## trigonal Pb2MgS2Se in P3m1
r²SCAN+rVV10 results
hole mass (harmonic mean over directions): 0.232 m_e

## trigonal TiSiC2 in P3m1
WC results
hole mass (harmonic mean over directions): 0.354 m_e

## PbCdSn2Se2S2 in C2/m
r²SCAN results
remark: doubtful
hole mass (harmonic mean over directions): 0.207 m_e

## Cs4CuBr3 in Cmmm
MS1 results
remark: doubtful
hole mass (harmonic mean over directions): 7.474 m_e